crystal, case, functional, minimum N–Ti bond length [Å], longest N–Ti bond [Å], N–Hf bond length to the adsorbate [Å]
bare TiN (100) substrate, "surface N atom (bonded to 5 Ti, and to Hf of the adsorbate; 0.2 Å above the adsorbate-free surface's top heavy atom) beside intact adsorbed HfI4, coverage 0.86 per nm²", r2SCAN+rVV10, 2.13, 2.23, 2.05